First-principles data

| Crystal | Symmetry | Case | Theory | Tensile surface stress averaged over directions [N/m] |
|---|---|---|---|---|
| Li₂PtIn | F-43m | (100) slab, terminated by a half layer of LiIn over LiPt | DFT-r2SCAN | 0.9 |
| Pt₅SnP | P4/mmm | (101) slab, terminated by a half layer of Pt over Pt and Pt | DFT-r2SCAN | 1.1 |
| alpha-MgPd3 | I4/mmm | (101) surface, ending in half a plane of Pd over Mg, Pd and Pd | DFT-r2SCAN | 1.4 |
| Cu2CdSiSe2S2 | C2 | (100) surface, ending in half a plane of Cu over SeS | DFT-r2SCAN | 0.0 |
| Sc3Co2Si4 | C2/m | (010) surface, ending in Sc3Co2Si4 over Sc3Co2Si4 | DFT-r2SCAN | 2.0 |
| Ca₂IrO₄ | Cmmm | (201) slab, terminated by O over Ca₂IrO₂ | DFT-r2SCAN | 1.0 |
| wurtz-stannite AgCd₂GaSe₄ | Pmn2₁ | (110) slab, terminated by Ag over Se | r2SCAN+rVV10 | -0.1 |
| LaOS | Cmce | (110) slab, terminated by La over S | DFT-r2SCAN | 0.1 |
| Heusler HoPd₂Sn | - | (111) slab, terminated by a half layer of Sn over Pd | DFT-r2SCAN | 1.2 |
| ScNi2Si2 | I4/mmm | (101) surface, ending in half a plane of Sc over Ni | DFT-r2SCAN | 0.4 |
| TeSe | I4/mmm | (001) slab, terminated by Se over Te | r2SCAN+rVV10 | 0.2 |
| Zr₆Zn₅Ga | Immm | (100) slab, terminated by Zr₆Zn₅Ga over Zr₆Zn₅Ga | DFT-r2SCAN | 2.2 |